r2SCAN+rVV10 predicts that an Ir-on-Mo substitution (IrMo) in α-molybdenum ditelluride has a Bader charge of the Ir atom (defect charge +1) of -0.51 e and a Bader charge of the Ir atom (defect charge 0) of -0.50 e.